transition-state theory with Eckart tunneling on ωB97M-V//ωB97X-D3(BJ) predicts that the gas-phase protolysis MnCp2 + CH3SH → Mn(CH3S)Cp + CpH (remark: this method missed its lab check on rates; a ground state's spin is unsure) has a common logarithm of the limiting high-pressure reaction probability per collision at 100 °C of -9.2, a common logarithm of the limiting high-pressure reaction probability per collision at 200 °C of -8.3, a common logarithm of the limiting high-pressure reaction probability per collision at 300 °C of -7.7 and a common logarithm of the limiting high-pressure reaction probability per collision at 400 °C of -7.3. transition-state theory with Eckart tunneling on ωB97M-V//ωB97X-D3(BJ) gives the gas-phase abstraction W((CH3)3CN)2(N(CH3)2)2 + CH3 → W(CH3C(CH2)(CH3)N)((CH3)3CN)(N(CH3)2)2 + CH4 (remark: not checked against measurements) a common logarithm of the limiting high-pressure reaction probability per collision at 100 °C of -10.2, a common logarithm of the limiting high-pressure reaction probability per collision at 200 °C of -9.1, a common logarithm of the limiting high-pressure reaction probability per collision at 300 °C of -8.4 and a common logarithm of the limiting high-pressure reaction probability per collision at 400 °C of -7.8. transition-state theory with Eckart tunneling on ωB97M-V//ωB97X-D3(BJ) gives the vapor-phase conversion of HfF₄ and SiH₂I₂ into HfF₃I and SiH₂FI by exchange of ligands (remark: not checked against measurements) a common logarithm of the limiting high-pressure reaction probability per collision at 100 °C of -9.5, a common logarithm of the limiting high-pressure reaction probability per collision at 200 °C of -8.6, a common logarithm of the limiting high-pressure reaction probability per collision at 300 °C of -8.0 and a common logarithm of the limiting high-pressure reaction probability per collision at 400 °C of -7.5. transition-state theory with Eckart tunneling on ωB97M-V//ωB97X-D3(BJ) gives the vapor-phase reaction of the amidinate Rh(Me-amd)(CO) with CH₄ yielding RhH(Me-amd)(CH₃)(CO) (Me-amd: N,N'-dimethylacetamidinate) (remark: this method missed its lab check on rates; overstated, as the saddle lies below the reactants; may be far slower at low pressure) a common logarithm of the limiting high-pressure reaction probability per collision at 100 °C of -3.1, a common logarithm of the limiting high-pressure reaction probability per collision at 200 °C of -3.3, a common logarithm of the limiting high-pressure reaction probability per collision at 300 °C of -3.4 and a common logarithm of the limiting high-pressure reaction probability per collision at 400 °C of -3.4.